Simulation summary

At the DFT-r2SCAN level, Zr3NiIr2ZnIn2 in Amm2 shows an absorption cross section per unit volume of a small sphere in water from 400 to 700 nm of 12 μm²/μm³ and an absorption cross section per unit volume of a small sphere in water from 700 to 1350 nm of 4.6 μm²/μm³.
At the DFT-r2SCAN level, the calcium magnesium platinum germanide Ca2MgPt3Ge4 in P-4m2 shows an absorption cross section per unit volume of a small sphere in water from 400 to 700 nm of 29 μm²/μm³ and an absorption cross section per unit volume of a small sphere in water from 700 to 1350 nm of 6.3 μm²/μm³.
According to DFT-r2SCAN, Nb3N2 in R-3c has an absorption cross section per unit volume of a small sphere in water from 400 to 700 nm of 13 μm²/μm³ and an absorption cross section per unit volume of a small sphere in water from 700 to 1350 nm of 4.0 μm²/μm³.
According to DFT-r2SCAN, the yttrium platinum arsenide YPtAs in P6_3/mmc has an absorption cross section per unit volume of a small sphere in water from 400 to 700 nm of 15 μm²/μm³ and an absorption cross section per unit volume of a small sphere in water from 700 to 1350 nm of 6.0 μm²/μm³.
According to DFT-r2SCAN, the La-Ir-Pt compound La3IrPt2 in C2/m has an absorption cross section per unit volume of a small sphere in water from 400 to 700 nm of 15 μm²/μm³ and an absorption cross section per unit volume of a small sphere in water from 700 to 1350 nm of 8.6 μm²/μm³.
At the DFT-r2SCAN level, the tantalum chromium germanide Ta2Cr3Ge in R-3m shows an absorption cross section per unit volume of a small sphere in water from 400 to 700 nm of 11 μm²/μm³ and an absorption cross section per unit volume of a small sphere in water from 700 to 1350 nm of 3.4 μm²/μm³.
At the r2SCAN+rVV10 level, SrSn2Bi2 in P21/m shows an absorption cross section per unit volume of a small sphere in water from 400 to 700 nm of 11 μm²/μm³ and an absorption cross section per unit volume of a small sphere in water from 700 to 1350 nm of 3.1 μm²/μm³.
According to DFT-r2SCAN, the Sc-Pt compound ScPt2 in Pnma has an absorption cross section per unit volume of a small sphere in water from 400 to 700 nm of 13 μm²/μm³ and an absorption cross section per unit volume of a small sphere in water from 700 to 1350 nm of 4.3 μm²/μm³.
According to DFT-r2SCAN, the Eu-Zn compound EuZn5 in P6/mmm has an absorption cross section per unit volume of a small sphere in water from 400 to 700 nm of 12 μm²/μm³ and an absorption cross section per unit volume of a small sphere in water from 700 to 1350 nm of 6.0 μm²/μm³.
At the DFT-r2SCAN level, the Y-Zr-Ga compound YZr2Ga2 in P4/mbm shows an absorption cross section per unit volume of a small sphere in water from 400 to 700 nm of 18 μm²/μm³ and an absorption cross section per unit volume of a small sphere in water from 700 to 1350 nm of 6.3 μm²/μm³.
At the DFT-r2SCAN level, Ni2PtCu in I-4m2 shows an absorption cross section per unit volume of a small sphere in water from 400 to 700 nm of 15 μm²/μm³ and an absorption cross section per unit volume of a small sphere in water from 700 to 1350 nm of 3.3 μm²/μm³.
At the DFT-r2SCAN level, the yttrium titanium platinum silicide Y2TiPt3Si4 in P-4m2 shows an absorption cross section per unit volume of a small sphere in water from 400 to 700 nm of 17 μm²/μm³ and an absorption cross section per unit volume of a small sphere in water from 700 to 1350 nm of 5.5 μm²/μm³.
According to DFT-r2SCAN, the potassium niobium oxide K3Nb8O21 in P6_3/mcm has an absorption cross section per unit volume of a small sphere in water from 400 to 700 nm of 0.65 μm²/μm³ and an absorption cross section per unit volume of a small sphere in water from 700 to 1350 nm of 2.1 μm²/μm³.
At the DFT-r2SCAN level, Sc2Mn5B4 in Fmmm shows an absorption cross section per unit volume of a small sphere in water from 400 to 700 nm of 15 μm²/μm³ and an absorption cross section per unit volume of a small sphere in water from 700 to 1350 nm of 4.7 μm²/μm³.
At the r2SCAN+rVV10 level, arsenic (As) in Cmce shows an absorption cross section per unit volume of a small sphere in water from 400 to 700 nm of 4.8 μm²/μm³ and an absorption cross section per unit volume of a small sphere in water from 700 to 1350 nm of 1.2 μm²/μm³.
At the DFT-r2SCAN level, the Sc-Ni-Al compound Sc3NiAl5 in P-62m shows an absorption cross section per unit volume of a small sphere in water from 400 to 700 nm of 16 μm²/μm³ and an absorption cross section per unit volume of a small sphere in water from 700 to 1350 nm of 4.8 μm²/μm³.